Within HSE06 + Boltzmann transport with a constant relaxation time, Pd5La3Si [Imma, No. 74] (r2SCAN cell and atomic positions, with b > c > a) (remark: the same calculation in r2SCAN missed its lab check on Hall coefficients for a constant mean free path) is found to have an ordinary weak-field Hall coefficient at 295 K (negative if electron-like) (field along a) of -12.9 ×10⁻¹⁰ m³/C, an ordinary weak-field Hall coefficient at 295 K (negative if electron-like) (field along b) of -9.88 ×10⁻¹⁰ m³/C, an ordinary weak-field Hall coefficient at 295 K (negative if electron-like) (field along c) of -8.43 ×10⁻¹⁰ m³/C and an ordinary weak-field Hall coefficient at 295 K (negative if electron-like) (averaged over directions) of -10.4 ×10⁻¹⁰ m³/C.

Within r²SCAN + spin-orbit coupling + Boltzmann transport with a constant relaxation time, body-centered tetragonal In (r2SCAN-optimized geometry) (remark: the same calculation in r2SCAN missed its lab check on Hall coefficients for a constant mean free path; the mean Hall coefficient's sign depends on the scattering that is assumed) is found to have an ordinary weak-field Hall coefficient at 295 K (negative if electron-like) (field along a) of -0.365 ×10⁻¹⁰ m³/C, an ordinary weak-field Hall coefficient at 295 K (negative if electron-like) (field along c) of 0.255 ×10⁻¹⁰ m³/C and an ordinary weak-field Hall coefficient at 295 K (negative if electron-like) (averaged over directions) of -0.158 ×10⁻¹⁰ m³/C.